Simulation summary

Q: What does RPA@r²SCAN give for PtSeS [P3m1]?
A: The ΔE$_{mix}$ vs. P$\bar{3}$m1 PtS$_2$ and P$\bar{3}$m1 PtSe$_2$ is 10.27 meV atom⁻¹.